La/F co-substituted anatase TiO₂ with 1 La on the Ti sublattice and 1 F on the O sublattice per 16 f.u., lowest-energy configuration found, zero stress, space group Pm, axes of the ideal anatase cell with a ≤ b; DFT-PBEsol (remark: not checked against measurements); unit cell parameter a: 3.780 Å; unit-cell dimension b: 3.783 Å; c-axis lattice constant: 10.003 Å; V/Z: 35.75 Å3; maximum deviation from 90° of the angles between lattice vectors: 0.3 degrees
Pca21-phase ZrO₂ with Mo on 6.25% and vacancies on 3.12% of the cation sites, the vacancies compensating the dopant charge, no applied stress, one SQS realization with cell contents Zr₂₉Mo₂O₆₄; DFT-PBEsol (remark: not checked against measurements); a lattice parameter: 5.264 Å; cell length b: 5.028 Å; c-axis lattice parameter: 5.058 Å
perovskite polymorph of SrTiO₃, (001) film at +2% biaxial strain, space group Ima2, pseudocubic axes a ≤ b; DFT-PBEsol (remark: not checked against measurements); unit cell parameter a: 3.971 Å; unit-cell dimension b: 3.971 Å; c-axis lattice constant: 3.831 Å; V/Z: 60.40 Å3; average cation–anion–cation bond angle between linked octahedra: 167.8 degrees
layered hexagonal ZnO co-doped with 4.17 cat% Na and 4.17 cat% Sc, held flat, no applied stress, one SQS realization with cell contents Zn₄₄Na₂Sc₂O₄₈; DFT-PBEsol (remark: not checked against measurements); a lattice parameter: 3.434 Å; c-axis lattice parameter: 4.479 Å
rutile-phase TiO₂ containing 2 Al in place of Ti and 1 vacant O site per 8 formula units, lowest-energy configuration found, (101) film strained 50% of the way to the MoO₂ lattice, space group P1, ideal rutile axes; r2SCAN+rVV10 (remark: not checked against measurements); unit cell parameter a: 4.563 Å; unit-cell dimension b: 4.692 Å; c-axis lattice constant: 2.933 Å; V/Z: 31.37 Å3; maximum deviation from 90° of the angles between lattice vectors: 1.9 degrees
polar orthorhombic (Pca21) ZrO2 with Gd on 6.25% of the cation sites and compensating vacancies on 1.56% of the O sites, (001) film at +1% biaxial strain, one quasi-random Zr30Gd2O63 cell; r2SCAN+rVV10 (remark: not checked against measurements); a lattice parameter: 5.330 Å; cell length b: 5.139 Å; c-axis lattice parameter: 5.093 Å
L21 MgNi₂Sn; DFT-r2SCAN; unit-cell parameter a: 6.110 Å; vs experiment: a = 6.109 Å (Cu2AlMn type (L21))
wurtzite Al₀.₆₇Sc₀.₃₃N containing 8.33 at.% boron relative to total cations, (0001) film, -2% biaxial strain, one Al₂₈Sc₁₆B₄N₄₈ SQS; DFT-PBEsol (remark: not checked against measurements); a lattice parameter: 3.187 Å; c-axis lattice parameter: 5.026 Å
perovskite SrTiO3 with 4 Ba for Sr in 8 formula units, one quasi-random cell, (001) film at +3% biaxial strain, space group Ama2, pseudocubic axes a ≤ b; DFT-PBEsol (remark: not checked against measurements; for one orientation of the dopants); unit cell parameter a: 4.059 Å; unit-cell dimension b: 4.059 Å; c-axis lattice constant: 3.851 Å; V/Z: 63.45 Å3; average cation–anion–cation bond angle between linked octahedra: 169.8 degrees
Be/Ta co-substituted anatase TiO₂ with 1 Be and 2 Ta on the Ti sublattice per 8 f.u., most stable arrangement identified, P1 cell fully relaxed at 0 GPa, ideal anatase axis convention with a ≤ b; DFT (LDA) (remark: not checked against measurements); unit cell parameter a: 3.729 Å; unit-cell dimension b: 3.774 Å; c-axis lattice constant: 9.624 Å; V/Z: 33.86 Å3; maximum deviation from 90° of the angles between lattice vectors: 1.0 degrees
layered hexagonal (held flat) AlN with Lu on 8.33% of the cation sites, clamped to the wurtzite phase's (0001) plane at +2% biaxial strain, one quasi-random Al44Lu4N48 cell; DFT-r2SCAN (remark: not checked against measurements); a lattice parameter: 3.224 Å; c-axis lattice parameter: 4.384 Å
h-BN-like Al₀.₇₅Sc₀.₂₅N with 8.33% In substitution on the cation sublattice, layers constrained to be planar, no applied stress, one SQS realization with cell contents Al₃₂Sc₁₂In₄N₄₈; DFT-r2SCAN (remark: not checked against measurements); a lattice parameter: 3.435 Å; c-axis lattice parameter: 4.330 Å
Ti-substituted Pca2₁ Hf₀.₅Zr₀.₅O₂, 18.8% of cation sites, no applied stress, one SQS realization with cell contents Hf₁₃Zr₁₃Ti₆O₆₄; DFT-HSE06 (remark: not checked against measurements); a lattice parameter: 5.315 Å; cell length b: 4.982 Å; c-axis lattice parameter: 5.044 Å
(Al + Sb)-doped rutile TiO₂ (8-f.u. cell, Ti sites substituted with 4 Al and 4 Sb), lowest-energy configuration found, zero stress, space group P4̄21m, axes of the ideal rutile cell with a ≤ b; r2SCAN+rVV10 (remark: not checked against measurements); unit cell parameter a: 4.529 Å; unit-cell dimension b: 4.529 Å; c-axis lattice constant: 2.977 Å; V/Z: 30.53 Å3
Ti-substituted Pca2₁ ZrO₂, 9.38% of cation sites, no applied stress, one SQS realization with cell contents Zr₂₉Ti₃O₆₄; DFT-r2SCAN (remark: not checked against measurements); a lattice parameter: 5.302 Å; cell length b: 5.042 Å; c-axis lattice parameter: 5.081 Å
h-BN-like Al₀.₇₅Sc₀.₂₅N with 8.33% Y substitution on the cation sublattice, layers constrained to be planar, -1% biaxial strain relative to the wurtzite phase's (0001) plane, one Al₃₂Sc₁₂Y₄N₄₈ SQS cell; DFT-PBEsol (remark: not checked against measurements); a lattice parameter: 3.257 Å; c-axis lattice parameter: 4.587 Å